Simulation summary

Ba₄VN₄ (space group P1̄), (1 1 1) surface
functional: r2SCAN+rVV10
γ_surf: 0.62 J/m^2

ZrRh₃Ge₂ (space group P6₃/mmc), (112̄0) surface
functional: r2SCAN
γ_surf: 1.81 J/m^2